DFT results

- amorphous Ta2O5, reaction Ta-O + NH3 → Ta-NH2 + H-O of one molecule with one Ta-O bond, at one 2.04 Å bond picked for a low transition state, with the attacked Ta bonded to 6 O, and the leaving O to 2 Ta at an angle of 159° to the bond, in the product: r2SCAN+rVV10 (remark: a learned potential made the glass; other bonds change too; the attacked bond doesn't fully break) distance from the attacked Ta to the leaving O 2.32 Å, distance from the attacked Ta to the molecule's N 2.15 Å, distance from the molecule's N to the transferred H 3.28 Å, distance from the leaving O to the transferred H 0.99 Å